First-principles data

According to PBEsol, Co2Pt2Rh3 in R3m (fixed Co2Pt2Cu3 cell) has a net magnetization of 0.5 μ_B/atom. At the PBEsol level, Cr2FeGaN in P4/mmm (under biaxial strain of -1.2% in the (001) plane) shows a net magnetization of 0.3 μ_B/atom. According to PBEsol, YMnC2 in Cmcm (FM configuration) has a net magnetization of 0.4 μ_B/atom. At the LDA level, V3Se2Te4 in P3m1 (FM spin arrangement) shows a net magnetization of 0.3 μ_B/atom. According to PBEsol, Co2AuSn in P4/mmm (-2% biaxial strain in the (100) plane) has a net magnetization of 0.3 μ_B/atom. At the PBEsol0 level, RuAgF6 in R-3 (+1.2% uniaxial strain parallel to [0001]) shows a net magnetization of 0.4 μ_B/atom. At the PBEsol level, FeNi2Te4 in C2/m shows a net magnetization of 0.1 μ_B/atom. According to r2SCAN, AmCl2 in P2_1/c has a net magnetization of 2.3 μ_B/atom.